Calculated properties

crystal, case, functional, remark, atoms-in-molecules (AIM) charge on the Si undergoing attack [e], q_Bader(Cl of the molecule) [e]
hydrogenated a-SiCN containing 39 atom % H (Si36N22C28H54 supercell), "reaction Si-H + HCl → Si-Cl + H2 of one molecule with one Si-H bond, at one 1.5 Å bond picked as typical, with the attacked Si bonded to 1 H, 1 N and 2 C, and the leaving H to 1 Si, in the product", r²SCAN+rVV10, the glass is a bond-switching model, 2.82, -0.78